TASK predicts that C_O with added H near the a-HfO2/a-InGa3Zn2O8 interface (1.9 Å from interface 1 on the amorphous InGa3Zn2O8 side) (remark: one site in one model; a metastable level in HSE06; the glass itself may hold the carrier; the same calculation in HSE06 missed its lab check) has a transition level above valence band of amorphous InGa3Zn2O8 (0/-1) of 1.80 eV.

HSE06 predicts that interstitial O atom in the vicinity of the a-Al2O3/a-InGa3Zn2O8 interface (a-InGa3Zn2O8 at 5.8 Å from interface 1, charge state +2: 1 O, charge state -2: 1 Ga + 2 In + 1 Zn) (remark: one site in one model; the defect moves or rebonds away from this site; this method missed its lab check) has a transition level above valence band of amorphous InGa3Zn2O8 (+1/0) of 1.14 eV, a transition level below conduction band of amorphous InGa3Zn2O8 (+1/0) of 1.72 eV, a transition level above valence band of amorphous Al2O3 (+1/0) of 0.73 eV and a transition level below conduction band of amorphous Al2O3 (+1/0) of 4.71 eV.